First-principles data

r2SCAN + defect scattering theory gives a carbon interstitial defect (C_i) in Nb (niobium) (No. 229) a dilute-limit defect resistivity per at.% of 5.36 μΩ cm per at.%.

RPBE + defect scattering theory gives a magnesium substitutional (MgIr) in Ir (iridium) (No. 225) (remark: spin-orbit coupling would change it) a dilute-limit defect resistivity per at.% of 3.84 μΩ cm per at.%.

LAK + defect scattering theory predicts that Co on Ni's site in Ni2Si (Pnma) (the 4c Ni site whose nearest neighbor is Si at 2.32 Å) (remark: not checked against measurements) has a Δρ0,avg/c in the dilute limit of 5.68 μΩ cm per at.%.

r2SCAN + defect scattering theory gives a gold vacancy (VAu) in intermetallic AuAl (No. 11) (Au site at Wyckoff position 2e, nearest neighbor is Al at 2.61 Å, cell angle β = 92°) (remark: not checked against measurements) a Δρ0,avg/c in the dilute limit of 8.02 μΩ cm per at.%, a specific residual resistivity along the a axis (dilute limit) of 12.5 μΩ cm per at.%, a Δρ0,b/c in the dilute limit of 7.40 μΩ cm per at.% and an out-of-plane (c-axis) residual resistivity per at.%, dilute limit of 4.20 μΩ cm per at.%.

RPBE + defect scattering theory predicts that a palladium interstitial defect (Pd_i) in CoSi2 (cobalt disilicide) (No. 225) (remark: not checked against measurements) has a dilute-limit defect resistivity per at.% of 6.92 μΩ cm per at.%.

LAK + defect scattering theory gives a substitutional Cl impurity at the Al site in Al5Mo (R-3c) (Wyckoff position 12c (Al)) (remark: not checked against measurements) a Δρ0,avg/c in the dilute limit of 39.2 μΩ cm per at.%.

PBEsol + defect scattering theory predicts that Cl on Si's site in Hf2Si (I4/mcm) (remark: not checked against measurements) has a Δρ0,avg/c in the dilute limit of 14.0 μΩ cm per at.%.

LAK + defect scattering theory gives a germanium substitutional on silicon (GeSi) in Mo3Si (trimolybdenum silicide) (No. 223) (remark: not checked against measurements) a dilute-limit defect resistivity per at.% of 0.167 μΩ cm per at.%.

r2SCAN + defect scattering theory predicts that an oxygen interstitial defect (O_i) in RuSi (ruthenium monosilicide) (No. 221) (remark: not checked against measurements; may not be converged with the cell's size) has a dilute-limit defect resistivity per at.% of 13.0 μΩ cm per at.%.

RPBE + defect scattering theory gives a nitrogen interstitial defect (N_i) in YSi (yttrium monosilicide) (No. 63) (remark: not checked against measurements) a Δρ0,avg/c in the dilute limit of 38.6 μΩ cm per at.%.

r2SCAN + defect scattering theory gives interstitial Mo in Mo3Al (Pm-3n) (remark: not checked against measurements) a dilute-limit defect resistivity per at.% of 73.6 μΩ cm per at.%.

r2SCAN + defect scattering theory predicts that off-center substitutional Ni at the Ti site in TiSi2 (titanium disilicide) (No. 63) (remark: not checked against measurements) has a Δρ0,avg/c in the dilute limit of 102 μΩ cm per at.%, a specific residual resistivity along the a axis (dilute limit) of 80.2 μΩ cm per at.%, a Δρ0,b/c in the dilute limit of 175 μΩ cm per at.% and an out-of-plane (c-axis) residual resistivity per at.%, dilute limit of 50.8 μΩ cm per at.%.

LAK + defect scattering theory predicts that off-center substitutional N at the Si site in Zr2Si (dizirconium silicide) (No. 140) (remark: not checked against measurements) has a Δρ0,avg/c in the dilute limit of 13.7 μΩ cm per at.%.

r2SCAN + defect scattering theory gives off-center Cl on Zr's site in Al3Zr (I4/mmm) (D023 structure) (remark: not checked against measurements) a Δρ0,avg/c in the dilute limit of 55.2 μΩ cm per at.%, a specific residual resistivity along the a axis (dilute limit) of 42.7 μΩ cm per at.% and an out-of-plane (c-axis) residual resistivity per at.%, dilute limit of 80.1 μΩ cm per at.%.

RPBE + defect scattering theory gives a nickel substitutional on platinum (NiPt) in PtSi (platinum silicide) (No. 62) (remark: not checked against measurements; the crystal distorts easily, so it may depend on the cell; spin-orbit coupling would change it) a Δρ0,avg/c in the dilute limit of 4.36 μΩ cm per at.%.

r2SCAN + defect scattering theory predicts that Si vacancy in CaSi (Cmcm) (remark: not checked against measurements) has a Δρ0,avg/c in the dilute limit of 57.2 μΩ cm per at.%, a specific residual resistivity along the a axis (dilute limit) of 41.1 μΩ cm per at.%, a Δρ0,b/c in the dilute limit of 102 μΩ cm per at.% and an out-of-plane (c-axis) residual resistivity per at.%, dilute limit of 28.3 μΩ cm per at.%.